First-principles data

Crystal & Case & Functional & Remark & Core-level Al 2p binding-energy shift (relative to the perfect crystal) [eV] \\
\hline
zinc blende aluminum arsenide & pair made of a H interstitial defect and an As vacancy (H_i–V_As), charge 0, atom: Al with 1 H at 1.84 Å and 3 As at 2.43 to 2.53 Å, 1.8 Å from the defect & HSE06 ΔSCF on r2SCAN geometries & such values missed their lab check, which had only other elements; one k-point can split like atoms by about 0.3 eV & 0.59 \\